DFT results

With DFT (r2SCAN), we obtain for hexagonal nickel(II) selenide (at 300 K) a lattice contribution to the thermal conductivity parallel to a of 5.5 W/m-K, a lattice thermal conductivity along the b axis of 5.5 W/m-K and a lattice thermal conductivity along [001] of 5.4 W/m-K.
Calculations on Sc3As2S [P-3m1] with DFT (r2SCAN) yield an energy of the highest-frequency phonon mode of 37 meV.
Calculations on GaMg2AgSe4 [I-42m] with r2SCAN+rVV10 and r2SCAN yield a strongest IR peak position of 288 cm-1, an intensity of the strongest IR band of 488 km/mol, a total IR intensity of 1790 km/mol and a maximum polar-mode LO frequency ω_LO of 324 cm-1.
With DFT (r2SCAN), we obtain for the Mo 3d core level of Al2Mo3O12 [Pbcn] (reference: molybdenum, in space group 229) a binding energy relative to the valence band maximum of 230.01 eV, a core-level binding energy shift of 2.11 eV, a ΔBE (initial-state contribution) of -0.15 eV and a final-state contribution to the core-level shift of 2.26 eV.
Calculations on Sc 2p in thortveitite-type scandium pyrogermanate [C2/m] (reference: scandium, in space group 194) with DFT (r2SCAN) yield a binding energy relative to the valence band maximum of 398.90 eV, a core-level binding energy shift of 0.60 eV, a ΔBE (initial-state contribution) of -2.23 eV and a final-state contribution to the core-level shift of 2.84 eV.
With DFT (r2SCAN), we obtain for S-phase Al2CuMg a Drude plasma energy of 6.5 eV, a root-mean-square Fermi velocity of 1.01 ×10⁶ m/s, a logarithmic average phonon frequency ω_log of 24 meV, an Allen–Dynes root-mean-square phonon frequency ω_2 of 29 meV, an EPC constant λ × second moment of the phonon energy ⟨ω²⟩ of 210 meV² and a phonon energy ħω where cumulative λ(ω) reaches λ/2 of 29 meV.
Calculations on electrons in Sr2SnO4 [P42/ncm] with HSE06 + spin-orbit coupling yield a Seebeck coefficient α for a doping density of 1e+18/cm³ at 600 K of -462 uV/K, a Seebeck coefficient α for a doping density of 1e+19/cm³ at 600 K of -268 uV/K and a Seebeck coefficient α for a doping density of 1e+20/cm³ at 600 K of -103 uV/K.
Calculations on Cd2Ca [Imma] with DFT (r2SCAN) yield an average vibrational frequency of the calcium atoms of 132 cm-1 and an average vibrational frequency of the cadmium atoms of 87 cm-1.